intermetallic LaNi9In2(100) surface (P4/mbm), 12.3 Å thick film by PBEsol → E_vac − EF 4.65 eV
gallium aluminum phosphide (Ga2Al3P5) (C2), germanium incorporated on the aluminum sublattice (site 2 of 2), site fraction 1/9 by PBEsol → substitutional energy 1.93 eV
CaLaAgSe3 (P21/m), (001) surface, 17.9 Å film by r2SCAN → E_vac − E_CBM 3.85 eV
cesium strontium bismuth bromide (CsSrBiBr6) (P312) by r2SCAN → G_VRH 3.25 GPa, Hill Young's modulus EH 8.73 GPa, stiffness matrix element C11 19.35 GPa, stiffness matrix element C12 12.32 GPa, stiffness matrix element C13 7.43 GPa
Sn2S3Te (Pmc21) by r2SCAN (remark: doubtful: it includes the strain energy of another functional's geometry) → ΔHf -0.36 eV atom⁻¹
Ba2InTaO6 (Fm-3m) by WC → theoretical largest gap near EF 4.248 eV, theoretical ε(lowest unoccupied) − ε(highest occupied) 4.248 eV
intermetallic Ta3NbIr5 (Imm2) by r2SCAN+SOC (remark: doubtful: it includes the strain energy of another functional's geometry) → E_mix (ref. Ta4Ir5 and Nb4Ir5, both I4/mmm) -2.846 meV atom⁻¹
Sr2Ti2AsSbOF2 (I4mm), chlorine incorporated on the oxygen sublattice, site fraction 1/4 by r2SCAN-L (remark: doubtful: it includes the strain energy of another functional's geometry) → substitutional energy 4.33 eV
cadmium tin zinc oxide (Cd2Sn3ZnO6) (Cm), neutral native zinc interstitial, 24-atom host supercell, chemical potentials taken from the elemental phases by mBEEF (remark: doubtful: it includes the strain energy of another functional's geometry) → formation energy 1.44 eV
BaMg2Si2 (I4/mmm) by LDA → density of states N(E) averaged over approximately EF ± 0.2 eV 0.306 states/eV per atom
Ga7P3As4 (R3), Hg substituting for Ga (site 3 of 3), 1 in 14 by r2SCAN → substitutional energy 2.10 eV
orthorhombic LuFeO3 (Pnma), (001) surface, 10.1 Å film by PBEsol+DMFT → largest long-lived d-shell local moment in the paramagnetic state 4.693 μB, maximum equal-time d-shell moment 4.721 μB
Pt3Sn2SeS9 (Cm) by SCAN+rVV10 → theoretical smallest direct gap 1.478 eV
intermetallic Y2ZrRh3(10-10) surface (P-3m1), 16.3 Å thick film by r2SCAN+SOC → density of states N(E) averaged over approximately EF ± 0.2 eV 0.498 states/eV per atom
intermetallic LaNiRhSn2(100) surface (P4/nmm), 4.4 Å thick film by r2SCAN → E_vac − EF 3.95 eV
magnesium thallium manganese fluoride (MgTl2MnF6) (Fm-3m), sulfur incorporated on the fluorine sublattice, site fraction 1/18 by HSE06 → theoretical ε(lowest unoccupied) − ε(highest occupied) 0.000 eV, largest single-site spin moment (m_max) 4.646 μB
In5Sb2PS3 (Pmm2) by sX-LDA → median ħω of optical transitions 4.052 eV
intermetallic Pt8Al(100) surface (I4/mmm), 8.3 Å thick film by HSE06 (remark: doubtful: it includes the strain energy of another functional's geometry) → specific surface energy 2.21 J/m2
Sr4SiGeF16 (C2/m) by PBEsol+D3 (remark: doubtful: it includes the strain energy of another functional's geometry) → E_mix (ref. Sr2SiF8 and Sr2GeF8, both C2/m) 1.890 meV atom⁻¹
intermetallic V4Fe5Ga(101) surface (P4/mmm), 8.4 Å thick film by PBEsol (remark: doubtful) → E_vac − EF 4.16 eV
intermetallic TiCo6Sn6 (P6/mmm) by BEEF-vdW → density of states N(E) averaged over approximately EF ± 0.4 eV 1.010 states/eV per atom, electron spin polarization in an energy window around EF 3.16 %, largest single-site spin moment (m_max) 0.609 μB
CaRuBN (P4/nmm), O substituting for N, 1 in 8 by HSE06 → density of states N(E) averaged over approximately EF ± 0.4 eV 0.369 states/eV per atom
NbAu2 (P6/mmm), (11-20) surface, 9.2 Å film by r2SCAN+SOC → specific surface energy 1.94 J/m2
HfZrIr4Zn2 (P4/mmm), Ta substituting for Zr, 1 in 4 by PBEsol (remark: doubtful) → density of states N(E) averaged over approximately EF ± 0.4 eV 0.400 states/eV per atom
SrAg2GeS4(001) surface (I222), 11.4 Å thick film by optB88-vdW → ionisation energy 5.28 eV
boron monoselenide (P-3m1), atomically thin sheet, 2-layer stack by r2SCAN+D3(BJ) (remark: doubtful: the cell may not be fully relaxed) → ionisation energy 5.40 eV
indium selenide (In3Se4), lead incorporated on the indium sublattice (6-fold site) in a sheet, site fraction 1/12 by HSE06 → density of states N(E) averaged over approximately EF ± 0.4 eV 0.158 states/eV per atom
FeSeO4 (Pmn21) by r2SCAN+rVV10 (remark: not the ground state) → largest single-site spin moment (m_max) 3.543 μB
intermetallic Pd3In (Pm-3m), rhodium incorporated on the palladium sublattice, site fraction 1/24 by HSE06 → substitutional energy 0.95 eV
yttrium scandium indium nitride (Y3Sc3In2N8) (R-3m), carbon incorporated on the nitrogen sublattice (site 3 of 4), site fraction 1/24 by r2SCAN → net spin magnetization integrated over the cell 1 μB, largest single-site spin moment (m_max) 0.480 μB
indium(I) selenide(001) surface (Cmcm), 6.0 Å thick film by PBEsol → E_vac − EF 3.62 eV
intermetallic Mg4La2AuAg (Amm2), tin incorporated on the magnesium sublattice (next to 2 Ag, 1 Au, 5 La and 4 Mg), site fraction 1/16 by rev-vdW-DF2 (remark: doubtful: it includes the strain energy of another functional's geometry) → substitutional energy -0.66 eV